DFT results

With transition-state theory on optB88-vdW//r2SCAN+rVV10 (no better than guessing on published processes), we obtain for the initial uptake of HfCl4 after the inhibitor bis(dimethylamino)dimethylsilane (100 Pa; a full layer wherever it stays) on uncovered Cu(111) compared with a SiOCH surrogate, methylated amorphous SiO₂ carrying 2.8 Si-bound CH₃ and 1.4 OH per nm² (gas-phase precursor at a pressure of 10 Pa) (remark: r2SCAN+rVV10 missed its lab check on sticking probabilities; first steps on ideal surfaces, not a film's selectivity; one patch of a glass that a learned potential made; the limits are for a further step that takes 1 s or no time; the slab may have a lower form; this approach missed its lab check on selectivity) a lower limit of log10 of the uptake rate on Cu(111) over that on SiOCH (150 °C) of -3.8, a lower limit of log10 of the uptake rate on Cu(111) over that on SiOCH (250 °C) of -5.4, a lower limit of log10 of the uptake rate on Cu(111) over that on SiOCH (350 °C) of -6.5, a upper limit of log10 of the uptake rate on Cu(111) over that on SiOCH (150 °C) of 4.3, a upper limit of log10 of the uptake rate on Cu(111) over that on SiOCH (250 °C) of 4.2 and a upper limit of log10 of the uptake rate on Cu(111) over that on SiOCH (350 °C) of 4.1.